Simulation summary

formula  symmetry  case  theory  remark  result
isolated system of one neutral niobium atom and one neutral tin atom  -  unrestricted formalism, lowest electronic state obtained  scalar-relativistic r²SCAN  -  ⟨S²⟩ value at R = 2.4 Å 4.32
Si vacancy on Ni/Si-terminated fluorite NiSi2(110)  -  ideal bulk-truncated surface  r²SCAN + transition-state theory with r²SCAN vibrations  this method missed its lab check on pure metals' adatoms; which defect holds an off-stoichiometry is unsure; this ideal face wouldn't be stable in equilibrium  base-10 logarithm of the surface mass-transport coefficient δD in cm³ s⁻¹ in the [-110] direction at 100 °C, stoichiometric material -40.8; base-10 logarithm of the surface mass-transport coefficient δD in cm³ s⁻¹ in the [-110] direction at 300 °C, stoichiometric material -29.4; base-10 logarithm of the surface mass-transport coefficient δD in cm³ s⁻¹ in the [-110] direction at 400 °C, stoichiometric material -26.2
pristine mixed-dimer-terminated InP(001)-2×4  -  reaction In(CH3)3(g) → In(CH3)2* + CH3* (dissociative adsorption; In(CH3)2 goes to the P atom and CH3 to the In atom) at the two atoms of one dimer (bare In and bare P), A = 2.77 nm² per surface cell  r²SCAN+rVV10  -  new In-P bond length in the product 2.50 Å; new C-In bond length in the product 2.19 Å
gas-phase dissociation Hf(NH2)(NMe2) → Hf(NMe2) + NH2  -  -  PBE0-D3(BJ)//ωB97X-D3(BJ)  not checked against measurements  energy required to break the bond at T = 0 K 4.33 eV
cubic Al3Sc  No. 221  Mo dissolved, element-rich limits at μi = μi(pure element) or where a vacancy formation energy reaches zero, other compounds neglected  optB86b-vdW on r²SCAN geometries  the same calculation in r2SCAN missed its lab check  equilibrium activation energy Q for diffusion via Al vacancies in the Al-rich limit, measured from its lowest-energy site 4.31 eV; activation energy for Al-vacancy-mediated diffusion at equilibrium under Sc-rich conditions, referenced to the most stable site 2.60 eV
layer of atomic N on the Rh(111) surface  -  5.3 at./nm² of N  r²SCAN+rVV10 on rescaled rev-vdW-DF2 geometries  the same calculation in rev-vdW-DF2 missed its lab check on pure metals; the slab may have a lower magnetic state  mean adsorption energy per N atom (N taken from gaseous NH3 minus 3/2 H2, negative if exothermic) 0.55 eV
adsorbate-free Si(100) with buckled Si-Si dimers in a p(2×2) arrangement  -  N atom (in C9H24HfN3; bonded to 2 C and Hf; one of 2 alike) of the adsorbed product of the step Hf(NEtMe)4 → Hf(NEtMe)3* + NEtMe*, surface concentration Γ = 0.85 nm⁻²  HSE06 ΔSCF on r²SCAN+rVV10 geometries  not checked against measurements; the product may have lower forms  N 1s core-level shift relative to N bonded to 2 C and one Hf in gas-phase Hf(NEtMe)4 0.64 eV
[Sr(C6H4O2)(H2O)6] species in an aqueous medium  -  dodecahedral, singlet, ligand bound by 2 phenolic O; ligand, in any protonation state: catecholate  ωB97M-V/SMD//B3LYP-D4 with 12 explicit outer waters  -  combined IAO charge of all outer-sphere H2O molecules -0.08 e
RuSi  Pm-3m  W on Ru's site  r²SCAN + defect scattering theory  not checked against measurements; may not be converged with the cell's size  residual resistivity per atomic percent in the dilute limit 5.22 μΩ cm per at.%
gas-phase reaction ZrCl3(NSi2H6) → ZrCl3 + NSi2H6  -  NSi2H6: disilylamido  a collision-limit estimate on ωB97M-V//PBE0-D3(BJ)  not checked against measurements  log₁₀ of the upper-bound high-pressure-limit rate coefficient in s⁻¹ at 200 °C -29.7; log₁₀ of the upper-bound high-pressure-limit rate coefficient in s⁻¹ at 300 °C -21.1; log₁₀ of the upper-bound high-pressure-limit rate coefficient in s⁻¹ at 400 °C -15.1
bare Ru(0001) surface  -  tricarbonyl(1,3-cyclohexadiene)ruthenium adsorbed on a full inhibitor layer of butanal (bound by butanal → C4H7O* + ½ H2; 3.8 per nm²), A = 1.57 nm² per cell  transition-state theory on optB88-vdW//r²SCAN+rVV10  not checked against measurements; with estimated vibrations  Ea(molecular desorption, 250 °C) in the Arrhenius rate law 0.76 eV; decadic logarithm of the molecular desorption rate constant in s⁻¹ at 150 °C 9.0; decadic logarithm of the molecular desorption rate constant in s⁻¹ at 250 °C 10.8; decadic logarithm of the molecular desorption rate constant in s⁻¹ at 350 °C 11.9
bare W(110) versus amorphous Si3N4 with 4.3 NH2 and 4.3 NH per nm²  -  initial uptake of Si2Cl6 after the inhibitor aniline (100 Pa; a full layer wherever it stays), precursor at 10 Pa  transition-state theory on r²SCAN+rVV10 (no better than guessing on published processes)  this method missed its lab check on sticking probabilities; first steps on ideal surfaces, not a film's selectivity; one patch of a glass that a learned potential made; the slab has a lower form; this approach missed its lab check on selectivity; uptake on W(110) is rough  lg of the substrate-to-substrate uptake rate ratio, W(110) divided by Si3N4, T = 250 °C 1.7; lg of the substrate-to-substrate uptake rate ratio, W(110) divided by Si3N4, T = 400 °C 2.3
uncoated Cu2O(111) substrate  -  ordered monolayer of the sulfonic acid C4H10O3S (R-SO3H → RSO3* + H*, R = butyl, H* on a surface anion)  BEEF-vdW on rev-vdW-DF2 geometries  this kind of calculation missed its lab check; a non-stoichiometric surface may be more stable; at one density or more, not every molecule is bonded to the surface; at one density or more, protons moved, so the layer isn't quite the equation's product; at one density or more, includes a rearrangement of the surface  molecular surface concentration (3.23 or 4.84, whichever has the lower energy per molecule) 3.23 molecules/nm²
reaction Al(CH3CH(CH2)CH3)3Cl* → Al(CH3CH(CH2)CH3)2Cl* + CH3CH(CH2)CH3* on Al-terminated γ-TiAl(110)  -  -  r²SCAN+rVV10//rev-vdW-DF2  this method puts whole depositions too far uphill; the slab's lower magnetic state isn't used  reaction energy for separately adsorbed reactants and products -0.37 eV
t-Hf0.5Zr0.5O2 (112) slab in vacuum (P42/nmc, 8 cation layers)  -  Miller indices referred to a 3.6 × 3.6 × 5.2 Å cell, alternating Hf and Zr planes, 2×1 supercell, clean surfaces  r²SCAN+rVV10  not checked against measurements; it may have no barrier to the lower form; only metastable  mean d(M–O_2c) at the surface 2.03 Å; average Bader charge of surface O_2c -1.26 e; mean d(M–O_3c) at the surface 2.11 Å; average Bader charge of surface O_3c -1.31 e
amorphous multicomponent oxide with In, Ga and Zn cations in a mole ratio of 1:3:2  -  O atom (bonded to 1 In, 1 Ga and 2 Zn at 1.94 to 2.19 Å) (the higher in coupling of 2 such), undefected host, quenched structure no. 3  r²SCAN with semicore states  such values missed their lab check; a learned potential made the glass  ¹⁷O quadrupole coupling constant (C_Q) 2.75 MHz
a-SiOCN containing 11 at.% H (Si40O40N18C10H14 cell)  -  reaction Si-N + HCl → Si-Cl + H-N of one molecule with one Si-N bond, at one 1.75 Å bond picked for a low product, with the attacked Si bonded to 2 O and 2 N, and the leaving N to 3 Si at angles of 125° and 126° to the bond, with the molecule beside it, before it reacts  r²SCAN+rVV10  the glass is a bond-switching model  interatomic distance from the attacked Si center to the leaving-group N 1.75 Å; Si–Cl_mol distance at the attacked Si 3.84 Å; Cl(molecule)–H(transferred) distance 1.29 Å; distance of the transferred hydrogen atom from the leaving nitrogen atom 4.59 Å
ZrF4(-111) in the β phase  -  reaction Zr* + 4 F* + 2 CO(g) → Zr vacancy + ZrF4(CO)2(g) at a top Zr atom (originally bonded to 6 F), surface area of 1.80 nm² per cell  RPBE//r²SCAN+rVV10  not checked against measurements  ΔE_rxn per atom removed (overall reaction) 0.39 eV
bare Co(0001) surface  -  reaction HfCl4 → HfCl3* + Cl* at a full inhibitor layer of acetylacetone (enol) (bound by Hacac → C5H7O2* + ½ H2; 2.7 per nm²), A = 1.47 nm² per cell  r²SCAN+rVV10  not checked against measurements; the inhibitors move aside, over an unknown barrier  reaction energy before product desorption, relative to the separated reactants -0.70 eV
bare TiN(100)  -  reaction Hf(MeCp)2Me(OMe) → C14H19HfO* + H* (by C-H scission, with the H going to the surface's N; Hf(MeCp)2Me(OMe) = methoxo(methyl)bis(methylcyclopentadienyl)hafnium), 1.16 nm² cell  optB88-vdW//r²SCAN+rVV10  r2SCAN+rVV10 missed its lab check on barriers  reaction barrier from the adsorbed state 1.11 eV; transition-state energy relative to the separated reactants -0.22 eV
amorphous multicomponent oxide with In, Ga and Zn cations in a mole ratio of 4:2:3  -  O atom (bonded to 1 In, 1 Ga and 1 Zn; 3.37 Å from the defect) at interstitial H (charge -1; as a hydroxyl; nearest metals Zn at 2.7 Å, Ga at 2.7 Å, Zn at 2.7 Å, In at 2.8 Å and In at 3.0 Å)  LAK on r²SCAN geometries  such values missed their lab check; a learned potential made the glass; metals trap two of the electrons, and in HSE06 such forms are almost never as stable as charge +1; includes a lasting rearrangement of the glass  ¹⁷O quadrupole coupling constant (C_Q) 5.03 MHz
glassy AlN  -  reaction Al-N + HCl → Al-Cl + H-N of one molecule with one Al-N bond, at one 1.85 Å bond picked for a low transition state, with the attacked Al bonded to 4 N, and the leaving N to 4 Al at angles of 88°, 92° and 113° to the bond, in the product  r²SCAN+rVV10  a learned potential made the glass; other bonds change too; the molecule falls apart with no barrier; the attacked bond doesn't fully break  interatomic distance from the attacked Al center to the leaving-group N 1.89 Å; Al–Cl_mol distance at the attacked Al 2.46 Å; Cl(molecule)–H(transferred) distance 3.63 Å; distance of the transferred hydrogen atom from the leaving nitrogen atom 1.03 Å
cubic GaAs  No. 216  C substituting for Ga at an extrinsic stacking fault (ESF) on (111), defect charge of +1  r²SCAN (VASP)  not checked against measurements; uncertain by about 0.005 eV from the potential step across the fault  dopant segregation energy at the site closest to the fault plane, taken from the side of the polar fault with the lower dopant energy, negative values meaning segregation is favored -0.013 eV; minimum segregation energy over sites near the planar fault, for the side of the polar fault on which the defect has the lower energy, negative if bound to the fault -0.032 eV
vacancy-compensated Sc-doped Pca2₁ ZrO2, Sc on 6.25% of cation sites and vacancies on 1.56% of O sites  -  uniform switching with polar-spacer interchange, (001) film, ε_biax = +1%, one quasirandom Zr30Sc2O63 cell  DFT (LDA)  not checked against measurements  energy of the switched state relative to the initial state, with the dopant sites unchanged 11.4 meV per formula unit; half the switched polarization along c 49.1 μC/cm²